Simulation summary

Within r2SCAN+U+rVV10, Cl9Li7O2V2 (C2/m) is found to have a volume of 17 Å³/atom.

CNSF3 (Cmc21) was studied in r2SCAN+D4, where its density equals 2.04 g/cm³ and its energy above competing phases equals 578 meV/atom.